Calculated properties

| Formula | System | Functional | Remark | Result |
|---|---|---|---|---|
| La,Ti-codoped polar orthorhombic (Pca2_1) Hf0.5Zr0.5O2 with La on 6.25% and Ti on 3.12% of the cation sites and compensating vacancies on 1.56% of the O sites | stress-free, Zr15Hf14La2TiO63 SQS supercell, one configuration | r2SCAN+rVV10 | - | Z*(La), mean 4.32 e; Z*(Hf), mean 5.22 e; Z*(Zr), mean 5.34 e; Z*(Ti), mean 5.16 e; Z*(O), mean -2.65 e |
| polar o-ZrO2 co-doped on the cation sublattice with La (12.5%) and Ta (12.5%) | stress-free, Zr24La4Ta4O64 SQS supercell, one configuration | r2SCAN+rVV10 | the polar phase is strongly distorted | Z*(La), mean 4.30 e; Z*(Zr), mean 5.41 e; Z*(Ta), mean 6.24 e; Z*(O), mean -2.69 e |
| monoclinic (P21/c) ZrO2 where La and Ti occupy 6.25% and 3.12% of the cation sites and compensating vacancies occupy 1.56% of the O sites | stress-free, Zr29La2TiO63 SQS supercell, one configuration | r2SCAN+rVV10 | - | Z*(La), mean 4.33 e; Z*(Zr), mean 5.29 e; Z*(Ti), mean 4.77 e; Z*(O), mean -2.65 e |
| polar orthorhombic (Pca21) HfO2 with La on 12.5% of the cation sites and compensating vacancies on 3.12% of the O sites | (111) film at 0% biaxial strain, one quasi-random Hf28La4O62 cell | r2SCAN+rVV10 | - | Z*(La), mean 4.24 e; Z*(Hf), mean 5.16 e; Z*(O), mean -2.60 e |
| polar o-Hf0.5Zr0.5O2 co-doped on the cation sublattice with La (12.5%) and Ta (12.5%) | stress-free, Hf12Zr12La4Ta4O64 SQS supercell, one configuration | r2SCAN+rVV10 | the polar phase is strongly distorted | Z*(La), mean 4.29 e; Z*(Hf), mean 5.28 e; Z*(Zr), mean 5.39 e; Z*(Ta), mean 6.17 e; Z*(O), mean -2.66 e |
| La-doped polar orthorhombic ZrO2 (Pca2₁) with La on 6.25% of cation sites and charge-compensating vacancies on 1.56% of O sites | (001) film, ε_xx = ε_yy = -1%, single SQS cell (Zr30La2O63) | r2SCAN+rVV10 | - | Z*(La), mean 4.33 e; Z*(Zr), mean 5.35 e; Z*(O), mean -2.69 e |
| polar o-ZrO2 co-doped on the cation sublattice with La (6.25%) and Nb (6.25%) | (001) film, ε_xx = ε_yy = -2%, single SQS cell (Zr28La2Nb2O64) | r2SCAN+rVV10 | - | Z*(La), mean 4.39 e; Z*(Zr), mean 5.41 e; Z*(Nb), mean 6.29 e; Z*(O), mean -2.70 e |
| monoclinic (P21/c) ZrO2 where La and Ga occupy 6.25% and 6.25% of the cation sites and compensating vacancies occupy 3.12% of the O sites | stress-free, Zr28La2Ga2O62 SQS supercell, one configuration | r2SCAN+rVV10 | - | Z*(La), mean 4.26 e; Z*(Zr), mean 5.25 e; Z*(Ga), mean 3.49 e; Z*(O), mean -2.62 e |
| monoclinic (P21/c) Hf0.5Zr0.5O2 where La and Si occupy 6.25% and 3.12% of the cation sites and compensating vacancies occupy 1.56% of the O sites | stress-free, Zr15Hf14La2SiO63 SQS supercell, one configuration | r2SCAN+rVV10 | - | Z*(La), mean 4.26 e; Z*(Hf), mean 5.14 e; Z*(Zr), mean 5.24 e; Z*(Si), mean 3.87 e; Z*(O), mean -2.58 e |
| La,Si-codoped polar orthorhombic (Pca2_1) Hf0.5Zr0.5O2 with La on 12.5% and Si on 6.25% of the cation sites and compensating vacancies on 3.12% of the O sites | stress-free, Hf13Zr13La4Si2O62 SQS supercell, one configuration | r2SCAN+rVV10 | - | Z*(La), mean 4.24 e; Z*(Hf), mean 5.13 e; Z*(Zr), mean 5.28 e; Z*(Si), mean 3.73 e; Z*(O), mean -2.58 e |
| La,Al-codoped t-ZrO2 (P42/nmc) with 6.25% La and 6.25% Al on the cation sublattice and 3.12% of O sites vacant for charge compensation | stress-free, Zr28La2Al2O62 SQS supercell, one configuration | r2SCAN+rVV10 | the tetragonal cell is distorted, and is tetragonal only on average | Z*(La), mean 4.27 e; Z*(Zr), mean 5.34 e; Z*(Al), mean 3.10 e; Z*(O), mean -2.65 e |
| La,Y-codoped polar orthorhombic (Pca2_1) ZrO2 with La on 6.25% and Y on 6.25% of the cation sites and compensating vacancies on 3.12% of the O sites | stress-free, Zr28La2Y2O62 SQS supercell, one configuration | r2SCAN+rVV10 | the polar phase is strongly distorted | Z*(La), mean 4.30 e; Z*(Zr), mean 5.31 e; Z*(Y), mean 4.00 e; Z*(O), mean -2.67 e |
| monoclinic (P21/c) HfO2 with La on 6.25% of the cation sites and compensating vacancies on 1.56% of the O sites | clamped to the polar phase's (001) plane at +1% biaxial strain, in its own lowest orientation, one quasi-random Hf30La2O63 cell | r2SCAN+rVV10 | - | Z*(La), mean 4.29 e; Z*(Hf), mean 5.11 e; Z*(O), mean -2.57 e |
| tetragonal (P42/nmc) HfO2 with La on 6.25% of the cation sites and compensating vacancies on 1.56% of the O sites | stress-free, one quasi-random Hf30La2O63 cell | r2SCAN+rVV10 | the tetragonal cell is distorted, and is tetragonal only on average | Z*(La), mean 4.22 e; Z*(Hf), mean 5.22 e; Z*(O), mean -2.62 e |
| P21/c Hf0.75Zr0.25O2 with 6.25% of the cations replaced by La, charge-balanced by O vacancies at 1.56% site concentration | stress-free, Hf23Zr7La2O63 SQS supercell, one configuration | r2SCAN+rVV10 | - | Z*(La), mean 4.30 e; Z*(Hf), mean 5.14 e; Z*(Zr), mean 5.19 e; Z*(O), mean -2.59 e |
| monoclinic (P21/c) HfO2 with La on 6.25% of the cation sites, Gd on 6.25% of the cation sites and compensating vacancies on 3.12% of the O sites | stress-free, one quasi-random Hf28La2Gd2O62 cell | r2SCAN+rVV10 | - | Z*(La), mean 4.26 e; Z*(Hf), mean 5.09 e; Z*(Gd), mean 4.02 e; Z*(O), mean -2.57 e |